## tetragonal TiV4Zr [No. 119]
r2SCAN meta-GGA results
avg. Bader vol. (Zr): 16.2 Å³
avg. Bader vol. (Ti): 12.5 Å³
avg. Bader vol. (V): 16.8 Å³

## hexagonal Co3Sc2Sn [No. 194]
r2SCAN meta-GGA results
density of states at the Fermi energy including spin-orbit interaction: 0.53 per eV per atom

## trigonal GeInO6Ta [No. 163]
r2SCAN meta-GGA results
occupation n_5s per In atom: 0.5
VBM-referenced center of mass of the occupied In 5s partial DOS: -5.03 eV
occupation n_5p per In atom: 0.7
VBM-referenced center of mass of the occupied In 5p partial DOS: -3.46 eV
occupation n_4s per Ge atom: 0.6
VBM-referenced center of mass of the occupied Ge 4s partial DOS: -7.20 eV

## monoclinic AgNb13O33 [No. 5]
r2SCAN meta-GGA results
avg. Bader vol. (Ag): 23.2 Å³
avg. Bader vol. (Nb): 9.4 Å³
avg. Bader vol. (O): 15.2 Å³